Computed values

Within r²SCAN+rVV10, WC-type zirconium monotelluride is found to have a plasma frequency for light polarized along a of 0.94 eV, a plasma frequency along the b axis of 0.94 eV, a c-axis plasma energy ħω_p of 1.17 eV and a maximum directional plasma frequency ωp,max of 1.17 eV.
Within r²SCAN+rVV10, BaCo₂N₂ (I4/mcm, #140) is found to have a plasma frequency for light polarized along a of 2.44 eV, a plasma frequency along the b axis of 2.44 eV, a c-axis plasma energy ħω_p of 0.72 eV and a maximum directional plasma frequency ωp,max of 2.44 eV.
Pt2In3 (P-3m1) was studied in r²SCAN+rVV10, where its plasma frequency for light polarized along a equals 5.96 eV, its plasma frequency along the b axis equals 5.96 eV, its c-axis plasma energy ħω_p equals 4.21 eV and its maximum directional plasma frequency ωp,max equals 5.96 eV.
NaSn₄S₈ (F4̄3m, #216) was studied in r²SCAN+rVV10, where its plasma frequency for light polarized along a equals 2.53 eV, its plasma frequency along the b axis equals 2.53 eV, its c-axis plasma energy ħω_p equals 2.53 eV and its maximum directional plasma frequency ωp,max equals 2.53 eV.
Within r²SCAN+rVV10, La₄Sb₃S (R3̄m, #166) is found to have a plasma frequency for light polarized along a of 2.86 eV, a plasma frequency along the b axis of 2.86 eV, a c-axis plasma energy ħω_p of 1.85 eV and a maximum directional plasma frequency ωp,max of 2.86 eV.
Within r²SCAN+rVV10, PdPtTe (P4/nmm, #129) is found to have a plasma frequency for light polarized along a of 4.46 eV, a plasma frequency along the b axis of 4.46 eV, a c-axis plasma energy ħω_p of 4.44 eV and a maximum directional plasma frequency ωp,max of 4.46 eV.
Within r²SCAN+rVV10, B2 YRh is found to have a plasma frequency for light polarized along a of 4.55 eV, a plasma frequency along the b axis of 4.55 eV, a c-axis plasma energy ħω_p of 4.55 eV and a maximum directional plasma frequency ωp,max of 4.55 eV.
Mg₆GaGe₂ (Immm, #71) was studied in r²SCAN+rVV10, where its plasma frequency for light polarized along a equals 3.59 eV, its plasma frequency along the b axis equals 3.14 eV, its c-axis plasma energy ħω_p equals 3.20 eV and its maximum directional plasma frequency ωp,max equals 3.59 eV.
Within r²SCAN+rVV10, CoIn4 (Im-3m) is found to have a plasma frequency for light polarized along a of 6.58 eV, a plasma frequency along the b axis of 6.58 eV, a c-axis plasma energy ħω_p of 6.58 eV and a maximum directional plasma frequency ωp,max of 6.58 eV.
Within r²SCAN+rVV10, Li₂HgTl (P4/mmm, #123) is found to have a plasma frequency for light polarized along a of 8.38 eV, a plasma frequency along the b axis of 8.38 eV, a c-axis plasma energy ħω_p of 8.15 eV and a maximum directional plasma frequency ωp,max of 8.38 eV.
Ta₅Ge₃ (I4/mcm, #140) was studied in r²SCAN, where its plasma frequency for light polarized along a equals 4.03 eV, its plasma frequency along the b axis equals 4.03 eV and its c-axis plasma energy ħω_p equals 3.76 eV.
SbSe₂ (P3̄m1, #164) was studied in r²SCAN+rVV10, where its plasma frequency for light polarized along a equals 4.12 eV, its plasma frequency along the b axis equals 4.12 eV, its c-axis plasma energy ħω_p equals 2.95 eV and its maximum directional plasma frequency ωp,max equals 4.12 eV.
HfSn2 (P6/mmm) was studied in r²SCAN+rVV10, where its plasma frequency for light polarized along a equals 6.22 eV, its plasma frequency along the b axis equals 6.22 eV, its c-axis plasma energy ħω_p equals 7.14 eV and its maximum directional plasma frequency ωp,max equals 7.14 eV.
KBa₃Bi₄O₁₂ (Pmm2, #25) was studied in r²SCAN+rVV10, where its plasma frequency for light polarized along a equals 3.55 eV, its plasma frequency along the b axis equals 3.83 eV, its c-axis plasma energy ħω_p equals 3.75 eV and its maximum directional plasma frequency ωp,max equals 3.83 eV.
Within r²SCAN+rVV10, SrInBi (P4/nmm, #129) is found to have a plasma frequency for light polarized along a of 2.93 eV, a plasma frequency along the b axis of 2.93 eV, a c-axis plasma energy ħω_p of 2.98 eV and a maximum directional plasma frequency ωp,max of 2.98 eV.
BaCd (Cmcm, #63) was studied in r²SCAN+rVV10, where its plasma frequency for light polarized along a equals 3.23 eV, its plasma frequency along the b axis equals 2.26 eV, its c-axis plasma energy ħω_p equals 2.98 eV and its maximum directional plasma frequency ωp,max equals 3.23 eV.